DFT results

Q: What does PBEsol give for diffusion of the W self-interstitial along the (103)[010] symmetric tilt grain boundary in C11b WSi2 (remark: not checked against measurements)?
A: The segregation energy relative to the same defect in bulk WSi₂ (negative = favourable) is -3.24 eV.

Task: estimate the RPBE result for diffusion of the Si self-interstitial along the coincidence interface of tetragonal WSi2(110) with Si-terminated 3C-SiC(111) (matched at 4:9 surface cells, rotated by 0.2°, SiC strained by -1.7% and -2.5%) (remark: the same calculation in r2SCAN missed its lab check; an idealized interface).
Answer: segregation energy relative to the same defect in bulk WSi₂ (negative = favourable) -3.34 eV